BaSi7P10 (P1) | r2SCAN | 45 component of the elastic stiffness tensor in Voigt notation: -6.3 GPa | 46 component of the elastic stiffness tensor in Voigt notation: 6.2 GPa | 56 component of the elastic stiffness tensor in Voigt notation: -7.4 GPa
PtGeS$_4$ (P2/m) | r2SCAN+rVV10 | 44 component of the elastic stiffness tensor in Voigt notation: 10.7 GPa | 55 component of the elastic stiffness tensor in Voigt notation: 15.7 GPa | 66 component of the elastic stiffness tensor in Voigt notation: 75.2 GPa | 15 component of the elastic stiffness tensor in Voigt notation: 6.3 GPa | 25 component of the elastic stiffness tensor in Voigt notation: -6.1 GPa | 35 component of the elastic stiffness tensor in Voigt notation: 0.7 GPa
CsCdAsS$_3$ (P2$_1$/c) | r2SCAN+rVV10 | 46 component of the elastic stiffness tensor in Voigt notation: -0.6 GPa
PdSn$_3$ intermetallic (Cmce) | r2SCAN | 11 component of the elastic stiffness tensor in Voigt notation: 100 GPa | 12 component of the elastic stiffness tensor in Voigt notation: 42.6 GPa | 13 component of the elastic stiffness tensor in Voigt notation: 49.7 GPa | 22 component of the elastic stiffness tensor in Voigt notation: 133 GPa | 23 component of the elastic stiffness tensor in Voigt notation: 56.2 GPa | 33 component of the elastic stiffness tensor in Voigt notation: 132 GPa
Bi$_2$NiTeO$_8$ (Cmmm) | r2SCAN+U | 44 component of the elastic stiffness tensor in Voigt notation: 30.7 GPa | 55 component of the elastic stiffness tensor in Voigt notation: 87.3 GPa | 66 component of the elastic stiffness tensor in Voigt notation: 30.5 GPa
Ca2MgCu2 (Immm) | r2SCAN | 11 component of the elastic stiffness tensor in Voigt notation: 64.4 GPa | 12 component of the elastic stiffness tensor in Voigt notation: 38.1 GPa | 13 component of the elastic stiffness tensor in Voigt notation: 36.8 GPa | 22 component of the elastic stiffness tensor in Voigt notation: 67.6 GPa | 23 component of the elastic stiffness tensor in Voigt notation: 24.5 GPa | 33 component of the elastic stiffness tensor in Voigt notation: 53.9 GPa
Sr2LaZn2As4 (C2/m) | r2SCAN+rVV10 | 46 component of the elastic stiffness tensor in Voigt notation: 3.7 GPa
Ba$_6$PdPt$_2$Ag intermetallic (R3) | r2SCAN | 15 component of the elastic stiffness tensor in Voigt notation: -0.9 GPa
ZnGaAlTeSe3 (P1) | r2SCAN+rVV10 | 44 component of the elastic stiffness tensor in Voigt notation: 37.3 GPa | 55 component of the elastic stiffness tensor in Voigt notation: 37.3 GPa | 66 component of the elastic stiffness tensor in Voigt notation: 35.8 GPa | 14 component of the elastic stiffness tensor in Voigt notation: 0.7 GPa | 15 component of the elastic stiffness tensor in Voigt notation: -4.0 GPa | 16 component of the elastic stiffness tensor in Voigt notation: 3.7 GPa
Co$_3$V(PO$_4$)$_4$ (Pm) | r2SCAN+U | 46 component of the elastic stiffness tensor in Voigt notation: -4.0 GPa
BiAs$_3$Se$_6$ (P2$_1$/m) | r2SCAN+rVV10 | 11 component of the elastic stiffness tensor in Voigt notation: 56.7 GPa | 12 component of the elastic stiffness tensor in Voigt notation: 23.9 GPa | 13 component of the elastic stiffness tensor in Voigt notation: 17.2 GPa | 22 component of the elastic stiffness tensor in Voigt notation: 94.8 GPa | 23 component of the elastic stiffness tensor in Voigt notation: 13.9 GPa | 33 component of the elastic stiffness tensor in Voigt notation: 31.5 GPa
kovdorskite (Mg$_2$(PO$_4$)(OH)·3H$_2$O) | r2SCAN | 44 component of the elastic stiffness tensor in Voigt notation: 39.5 GPa | 55 component of the elastic stiffness tensor in Voigt notation: 34.1 GPa | 66 component of the elastic stiffness tensor in Voigt notation: 37.0 GPa | 15 component of the elastic stiffness tensor in Voigt notation: 4.2 GPa | 25 component of the elastic stiffness tensor in Voigt notation: 8.0 GPa | 35 component of the elastic stiffness tensor in Voigt notation: 9.1 GPa